First-principles data

Within r2SCAN+rVV10, C9H3Cl2NO2S in C2/c, #15 is found to have a number of 2p electrons per nitrogen atom in filled states of 3.3, a N 2p-band center vs. VBM (occupied states) of -4.27 eV, a number of 3p electrons per sulfur atom in filled states of 3.7, a S 3p-band center vs. VBM (occupied states) of -3.74 eV, a number of 3p electrons per chlorine atom in filled states of 5.0 and a Cl 3p-band center vs. VBM (occupied states) of -3.95 eV.
Within DFT (r2SCAN), PrMgRh in Pnma is found to have a number of 5d electrons per praseodymium atom in filled states of 2.4, an occupied Pr 5d band center relative to the Fermi level of -2.16 eV, a number of 4d electrons per rhodium atom in filled states of 8.7 and an occupied Rh 4d band center relative to the Fermi level of -2.21 eV.
La5YN5 in C2/m, #12 was studied in DFT (r2SCAN), where its number of 2p electrons per nitrogen atom in filled states equals 4.0 and its occupied N 2p band center relative to the Fermi level equals -2.68 eV.
MnAs4 in C2/m, #12 was studied in DFT (r2SCAN), where its number of 3d electrons per manganese atom in filled states equals 5.5, its occupied Mn 3d band center relative to the Fermi level equals -3.37 eV, its number of 4s electrons per arsenic atom in filled states equals 1.7, its occupied As 4s band center relative to the Fermi level equals -11.43 eV, its number of 4p electrons per arsenic atom in filled states equals 3.4 and its occupied As 4p band center relative to the Fermi level equals -3.94 eV.
Within r2SCAN+rVV10, K3Ag3HgBr8 in R-3m, #166 is found to have a number of 3p electrons per potassium atom in filled states of 6.0, a K 3p-band center vs. VBM (occupied states) of -12.73 eV, a number of 4d electrons per silver atom in filled states of 9.9, an Ag 4d-band center vs. VBM (occupied states) of -1.84 eV, a number of 5d electrons per mercury atom in filled states of 10 and a Hg 5d-band center vs. VBM (occupied states) of -5.97 eV.
ordered PdSn0.5Ge0.5 in P2_1/m, #11 was studied in DFT (r2SCAN), where its number of 4d electrons per palladium atom in filled states equals 9.3, its occupied Pd 4d band center relative to the Fermi level equals -3.82 eV, its number of 5s electrons per tin atom in filled states equals 1.4, its occupied Sn 5s band center relative to the Fermi level equals -7.73 eV, its number of 5p electrons per tin atom in filled states equals 2.5 and its occupied Sn 5p band center relative to the Fermi level equals -3.63 eV.
Ti5Mn4Al in P4/mmm was studied in DFT (r2SCAN), where its number of 3d electrons per titanium atom in filled states equals 3.0, its occupied Ti 3d band center relative to the Fermi level equals -1.76 eV, its number of 3d electrons per manganese atom in filled states equals 5.9, its occupied Mn 3d band center relative to the Fermi level equals -1.73 eV, its number of 3p electrons per aluminum atom in filled states equals 2.5 and its occupied Al 3p band center relative to the Fermi level equals -2.86 eV.
Within r2SCAN+rVV10, RbPbNbS4 in P21/m is found to have a number of 4p electrons per rubidium atom in filled states of 6.0, a Rb 4p-band center vs. VBM (occupied states) of -9.90 eV, a number of 6s electrons per lead atom in filled states of 2.0, a Pb 6s-band center vs. VBM (occupied states) of -6.48 eV, a number of 6p electrons per lead atom in filled states of 1.4 and a number of 4d electrons per niobium atom in filled states of 3.9.
Within DFT (r2SCAN), LaMg4In2 in P4_2/mnm, #136 is found to have a number of 5p electrons per indium atom in filled states of 3.4 and an occupied In 5p band center relative to the Fermi level of -1.95 eV.
Na2HgPdF8 in P2/m, #10 was studied in DFT (r2SCAN), where its number of 5d electrons per mercury atom in filled states equals 9.8, its Hg 5d-band center vs. VBM (occupied states) equals -4.23 eV, its number of 4d electrons per palladium atom in filled states equals 7.5, its Pd 4d-band center vs. VBM (occupied states) equals -3.67 eV, its number of 2p electrons per fluorine atom in filled states equals 5.6 and its F 2p-band center vs. VBM (occupied states) equals -2.79 eV.
Pb3Se2I2 in C2/m, #12 was studied in r2SCAN+rVV10, where its number of 6s electrons per lead atom in filled states equals 2.0, its Pb 6s-band center vs. VBM (occupied states) equals -7.30 eV, its number of 6p electrons per lead atom in filled states equals 1.6, its number of 4p electrons per selenium atom in filled states equals 4.6, its Se 4p-band center vs. VBM (occupied states) equals -1.99 eV and its number of 5p electrons per iodine atom in filled states equals 5.3.
DyCoSn2 in P-1, #2 was studied in DFT (r2SCAN), where its number of 5d electrons per dysprosium atom in filled states equals 2.2, its occupied Dy 5d band center relative to the Fermi level equals -2.45 eV, its number of 3d electrons per cobalt atom in filled states equals 8.0, its occupied Co 3d band center relative to the Fermi level equals -1.74 eV, its number of 5s electrons per tin atom in filled states equals 1.4 and its occupied Sn 5s band center relative to the Fermi level equals -7.71 eV.
Mn2PdTe6 in P-31m, #162 was studied in r2SCAN+rVV10, where its number of 5p electrons per tellurium atom in filled states equals 4.3 and its occupied Te 5p band center relative to the Fermi level equals -3.08 eV.
Within DFT (r2SCAN), NbMnGa2 in P4/mmm is found to have a number of 4p electrons per gallium atom in filled states of 2.3 and an occupied Ga 4p band center relative to the Fermi level of -3.86 eV.
Bi2MoO6 in Pbca, #61 was studied in DFT (r2SCAN), where its number of 6s electrons per bismuth atom in filled states equals 1.8, its Bi 6s-band center vs. VBM (occupied states) equals -7.92 eV, its number of 6p electrons per bismuth atom in filled states equals 1.3, its Bi 6p-band center vs. VBM (occupied states) equals -3.33 eV, its number of 4d electrons per molybdenum atom in filled states equals 3.3 and its Mo 4d-band center vs. VBM (occupied states) equals -4.38 eV.
Within r2SCAN+rVV10, Cu2CdGeTe3Se in Cm is found to have a number of 4p electrons per germanium atom in filled states of 2.4, a number of 5s electrons per tellurium atom in filled states of 1.8, a Te 5s-band center vs. VBM (occupied states) of -11.78 eV, a number of 5p electrons per tellurium atom in filled states of 4.6, a Te 5p-band center vs. VBM (occupied states) of -3.28 eV and a number of 4p electrons per selenium atom in filled states of 4.7.
C16H12N2S in P-1, #2 was studied in r2SCAN+rVV10, where its number of 3p electrons per sulfur atom in filled states equals 3.9 and its S 3p-band center vs. VBM (occupied states) equals -3.37 eV.
Within r2SCAN+rVV10, Li2ZrBr6 in P-31m, #162 is found to have a number of 4d electrons per zirconium atom in filled states of 2.5, a number of 4p electrons per bromine atom in filled states of 5.4 and a Br 4p-band center vs. VBM (occupied states) of -1.50 eV.
Within DFT (r2SCAN), strontium yttrium tantalate (Sr2YTaO6) in C2/m, #12 is found to have a number of 4d electrons per yttrium atom in filled states of 1.3, an Y 4d-band center vs. VBM (occupied states) of -2.22 eV, a number of 5d electrons per tantalum atom in filled states of 2.3, a Ta 5d-band center vs. VBM (occupied states) of -3.14 eV, a number of 2p electrons per oxygen atom in filled states of 5.1 and an O 2p-band center vs. VBM (occupied states) of -1.59 eV.
Within DFT (r2SCAN), La2Pd5Si in I4mm, #107 is found to have a number of 3p electrons per silicon atom in filled states of 3.0 and an occupied Si 3p band center relative to the Fermi level of -3.19 eV.
Within r2SCAN+U, FeTi2O2(PO4)2 in P2_1/c, #14 is found to have a number of 2p electrons per oxygen atom in filled states of 5.0 and an O 2p-band center vs. VBM (occupied states) of -4.48 eV.
Within DFT (r2SCAN), Au4InBi in F-43m, #216 is found to have a number of 5d electrons per gold atom in filled states of 9.7, an occupied Au 5d band center relative to the Fermi level of -4.30 eV, a number of 5s electrons per indium atom in filled states of 1.6, an occupied In 5s band center relative to the Fermi level of -4.62 eV, a number of 5p electrons per indium atom in filled states of 2.0 and an occupied In 5p band center relative to the Fermi level of -3.64 eV.
Within DFT (r2SCAN), Ca3Ta2O8 in I41/a is found to have a number of 5d electrons per tantalum atom in filled states of 2.4, a Ta 5d-band center vs. VBM (occupied states) of -3.11 eV, a number of 2p electrons per oxygen atom in filled states of 5.1 and an O 2p-band center vs. VBM (occupied states) of -1.69 eV.
Within r2SCAN+rVV10, C17H15N5O2 in P1 is found to have a number of 2p electrons per carbon atom in filled states of 2.7, a C 2p-band center vs. VBM (occupied states) of -5.56 eV, a number of 1s electrons per hydrogen atom in filled states of 0.6, a H 1s-band center vs. VBM (occupied states) of -6.56 eV, a number of 2p electrons per oxygen atom in filled states of 4.3 and an O 2p-band center vs. VBM (occupied states) of -4.71 eV.
Pd2Cu13 in P-1, #2 was studied in DFT (r2SCAN), where its number of 4d electrons per palladium atom in filled states equals 9.5, its occupied Pd 4d band center relative to the Fermi level equals -3.17 eV, its number of 3d electrons per copper atom in filled states equals 9.8 and its occupied Cu 3d band center relative to the Fermi level equals -2.87 eV.
Within r2SCAN+rVV10, C8H9BrN2O in P21 is found to have a number of 2p electrons per nitrogen atom in filled states of 3.7, a N 2p-band center vs. VBM (occupied states) of -4.80 eV, a number of 4p electrons per bromine atom in filled states of 5.0 and a Br 4p-band center vs. VBM (occupied states) of -2.24 eV.
NbNi in R-3m was studied in DFT (r2SCAN), where its number of 4d electrons per niobium atom in filled states equals 4.3, its occupied Nb 4d band center relative to the Fermi level equals -2.36 eV, its number of 3d electrons per nickel atom in filled states equals 8.7 and its occupied Ni 3d band center relative to the Fermi level equals -2.41 eV.
Within DFT (r2SCAN), CaPd2Al2 in P4/nmm, #129 is found to have a number of 4d electrons per palladium atom in filled states of 9.4, an occupied Pd 4d band center relative to the Fermi level of -3.79 eV, a number of 3p electrons per aluminum atom in filled states of 2.3 and an occupied Al 3p band center relative to the Fermi level of -2.90 eV.
Within DFT (r2SCAN), Pt6B in Fddd, #70 is found to have a number of 5d electrons per platinum atom in filled states of 8.9, an occupied Pt 5d band center relative to the Fermi level of -3.31 eV, a number of 2p electrons per boron atom in filled states of 2.4 and an occupied B 2p band center relative to the Fermi level of -5.87 eV.
AuSn5P4 in I4/mmm, #139 was studied in DFT (r2SCAN), where its number of 5d electrons per gold atom in filled states equals 9.6, its occupied Au 5d band center relative to the Fermi level equals -5.06 eV, its number of 5s electrons per tin atom in filled states equals 1.6, its occupied Sn 5s band center relative to the Fermi level equals -6.88 eV, its number of 5p electrons per tin atom in filled states equals 2.2 and its number of 3p electrons per phosphorus atom in filled states equals 3.7.
ErHP4O12 in P2_1/c, #14 was studied in DFT (r2SCAN), where its number of 5d electrons per erbium atom in filled states equals 1.1, its Er 5d-band center vs. VBM (occupied states) equals -3.42 eV, its number of 1s electrons per hydrogen atom in filled states equals 0.4, its H 1s-band center vs. VBM (occupied states) equals -7.27 eV, its number of 3p electrons per phosphorus atom in filled states equals 1.1 and its P 3p-band center vs. VBM (occupied states) equals -5.68 eV.
Within DFT (r2SCAN), TiCrMnIr in F-43m is found to have a number of 3d electrons per titanium atom in filled states of 3.0, an occupied Ti 3d band center relative to the Fermi level of -2.48 eV, a number of 3d electrons per chromium atom in filled states of 5.1, an occupied Cr 3d band center relative to the Fermi level of -2.63 eV, a number of 3d electrons per manganese atom in filled states of 5.5 and an occupied Mn 3d band center relative to the Fermi level of -3.37 eV.